First-principles data

| formula | symmetry | theory | remark | enthalpy of formation [eV/atom] |
|---|---|---|---|---|
| monoclinic Co2NiPtSi4 | Pm, monoclinic | DFT (PBEsol) | - | -0.67 |
| Al5GaN6 | P3m1 | AM05 | doubtful: it includes the strain energy of another functional's geometry | -1.38 |
| orthorhombic Hf3N6NbTi2 | Amm2, orthorhombic | DFT-LDA | doubtful: it includes the strain energy of another functional's geometry | -2.21 |
| tetragonal MgSSeZn | P4/mmm, tetragonal | DFT-LDA | - | -0.96 |